r2SCAN run on YNi2RuB in P4/mmm finished: principal EFG component Vzz at the Y site = 4.40 ×10²¹ V/m², yttrium electric field gradient (EFG) asymmetry parameter = 0.00, principal EFG component Vzz at the Ni site = 1.01 ×10²¹ V/m², nickel electric field gradient (EFG) asymmetry parameter = 0.78, abs(CQ) for Ni = 3.95 MHz, highest NQR transition frequency for Ni = 2.17 MHz
r2SCAN+rVV10 run on RuTa3Se8 in Imm2 finished: minimum Ru–Se interatomic distance = 2.51 angstrom, minimum Ta–Se interatomic distance = 2.56 angstrom